We ran r2SCAN on HSE06 geometries on a complex of a Sr-for-Zr substitution and a C-for-O substitution in baddeleyite (zirconia) (charge -1, spin 1/2, on the O site with 3 Zr at a mean 2.09 Å, about C1 symmetry, nucleus: O with 4 Zr at 2.13 to 2.27 Å, 2.71 Å from the atom with the most spin) (remark: in a test radical the isotropic part was over 25% off the all-electron value) and found that its isotropic ¹⁷O HFCC is -6.53 MHz and its uniaxial hyperfine constant b of the oxygen-17 nucleus (A∥ = a + 2b) is -2.03 MHz.
When a Zn-for-Ge substitution in rutile germanium dioxide (charge 0, spin 1, about Cs symmetry, nucleus: O with 2 Ge at 1.95 to 1.97 Å and 1 Zn at 2.09 Å, with the most spin) is calculated with PBEsol on HSE06 geometries (remark: another electronic state than HSE06's), the isotropic ¹⁷O HFCC is -13.3 MHz, the uniaxial hyperfine constant b of the oxygen-17 nucleus (A∥ = a + 2b) is -7.77 MHz, the nuclear quadrupole coupling constant of ¹⁷O is 4.24 MHz and the N↑ − N↓ in the atom's Voronoi cell is 0.453 electrons.
We ran PBEsol on HSE06 geometries on a complex of a Sn-for-Hf substitution and a Mg-for-Hf substitution in monoclinic hafnium oxide [P21/c] (charge -1, spin 1/2, about C1 symmetry, nucleus: O with 3 Hf at 2.03 to 2.16 Å, 2.81 Å from the atom with the most spin) (remark: this charge is never the stable one) and found that its isotropic ¹⁷O HFCC is -4.64 MHz, its uniaxial hyperfine constant b of the oxygen-17 nucleus (A∥ = a + 2b) is -9.82 MHz, its nuclear quadrupole coupling constant of ¹⁷O is -1.11 MHz and its N↑ − N↓ in the atom's Voronoi cell is 0.062 electrons.
We ran PBEsol on HSE06 geometries on a Zn-for-Hf substitution in ordered Hf0.5Zr0.5O2 [Pc] (polar orthorhombic phase, Hf and Zr in alternate (001) planes, charge -1, spin 1/2, about C1 symmetry, nucleus: O with 1 Zn at 2.09 Å, 1 Hf at 2.26 Å and 1 Zr at 2.28 Å, with the most spin) (remark: this charge is never the stable one) and found that its isotropic ¹⁷O HFCC is -24.1 MHz, its uniaxial hyperfine constant b of the oxygen-17 nucleus (A∥ = a + 2b) is -87.1 MHz, its nuclear quadrupole coupling constant of ¹⁷O is -8.81 MHz and its N↑ − N↓ in the atom's Voronoi cell is 0.592 electrons.
We ran r2SCAN on HSE06 geometries on Ge on Si's site next to Sn on Si's site in alpha-quartz SiO2 [P3221] (charge -1, spin 1/2, about C1 symmetry, nucleus: O with 1 Si at 1.59 Å and 1 Sn at 2.02 Å, 2.02 Å from the atom with the most spin) (remark: a lower, rearranged state exists; in a test radical the isotropic part was over 25% off the all-electron value) and found that its isotropic ¹⁷O HFCC is -123 MHz and its uniaxial hyperfine constant b of the oxygen-17 nucleus (A∥ = a + 2b) is -25.0 MHz.
When a complex of a N-for-O substitution and a La-for-Zr substitution in zircon-type ZrSiO4 (charge 0, spin 1, about Cs symmetry, nucleus: O with 1 Si at 1.63 Å and 2 Zr at 2.15 to 2.30 Å, 2.59 Å from the atom with the most spin, mean of 2 alike) is calculated with HSE06 hybrid DFT (remark: the ground state is unsure), the isotropic ¹⁷O HFCC is -8.69 MHz, the uniaxial hyperfine constant b of the oxygen-17 nucleus (A∥ = a + 2b) is -6.04 MHz, the nuclear quadrupole coupling constant of ¹⁷O is -2.42 MHz, the electric field gradient asymmetry parameter is 0.71, the N↑ − N↓ in the atom's Voronoi cell is 0.065 electrons and the net s-electron spin within the atom's projector augmented-wave sphere is 0.003 electrons.
When a complex of interstitial H and a B-for-Mg substitution in magnesium oxide [Fm-3m] (charge +1, spin 1/2, about Cs symmetry, nucleus: O with 1 B at 1.51 Å and 5 Mg at 2.10 to 2.38 Å, 1.51 Å from the atom with the most spin, mean of 2 alike) is calculated with r2SCAN on HSE06 geometries (remark: this charge is never the stable one; in a test radical the isotropic part was over 25% off the all-electron value), the isotropic ¹⁷O HFCC is -47.3 MHz and the uniaxial hyperfine constant b of the oxygen-17 nucleus (A∥ = a + 2b) is -9.59 MHz.
We ran DD-PBE0 on HSE06 geometries on a complex of a Zr-for-Ga substitution and a Be-for-Ga substitution in monoclinic gallium oxide (charge +1, spin 1/2, on the Ga site with 4 O at a mean 1.84 Å and the Ga site with 6 O at a mean 2.00 Å, about C1 symmetry, nucleus: O with 1 Be at 1.61 Å and 2 Ga at 1.83 to 1.95 Å, 2.67 Å from the atom with the most spin) and found that its isotropic ¹⁷O HFCC is -2.62 MHz, its uniaxial hyperfine constant b of the oxygen-17 nucleus (A∥ = a + 2b) is -3.68 MHz, its nuclear quadrupole coupling constant of ¹⁷O is 5.53 MHz and its N↑ − N↓ in the atom's Voronoi cell is 0.019 electrons.